the Bethe-Salpeter equation (on r²SCAN's bands) run on CsH (space group I41md) finished: BSE binding energy of the lowest singlet exciton = 1.163 eV, energy of the first bright exciton relative to the lowest singlet exciton = 0.000 meV, total oscillator strength f_tot of the first bright exciton = 2.51 per nm³, oscillator strength f of the lowest-energy bright exciton, maximized over light polarization = 3.8 per nm³, singlet–triplet energy gap ΔE_ST = 309.1 meV
DFT-r2SCAN run on IrThSi (space group Pnma, no. 62) finished: atomic volume = 19.4 Å^3/atom
r²SCAN+rVV10 run on ZnCsPS4 (space group I-4, no. 82) finished: atomic volume = 26.8 Å^3/atom
r²SCAN+D4 run on AlSiSe3 (space group P-31m) finished: atomic volume = 22.9 Å^3/atom
a learned potential, quasi-harmonic to first order, on a structure that the potential relaxed and DFT didn't run on Ca2MgNi3N3 (space group P-62m) finished: coefficient of linear thermal expansion parallel to c at room temperature (machine learning force field) = 1.0 ×10⁻⁶ K⁻¹
DFT-r2SCAN run on La2O2Te (space group I4/mmm), temperature: 300 finished: LTC in the direction of easiest heat flow at room temperature from the phonon Boltzmann equation at the r2SCAN level = 9.78 W/m-K, r2SCAN phonon thermal conductivity κ_ph in the direction of poorest heat conduction at room temperature = 4.21 W/m-K, lattice thermal conductivity anisotropy κ_max/κ_min at room temperature (r2SCAN) = 2.3, Tr(κ_L)/3 of the isotopically pure material at room temperature (BTE, r2SCAN functional) = 8.08 W/m-K, mean relative phonon linewidth at room temperature (r2SCAN) = 1.6 %, τ_4ph⁻¹/τ_tot⁻¹ for heat-carrying modes (r2SCAN-BTE, T = 300 K) = 12 %
PET-OMat, by heating in classical dynamics run on double perovskite TaDyBa2O6 (space group I4/m, no. 87), temperature: 800 finished: first structural phase transition temperature (change in average-structure symmetry, MD with a universal MLIP) = 75 K
r²SCAN+D4 run on SbBr2 (space group C2/m) finished: atomic volume = 35.6 Å^3/atom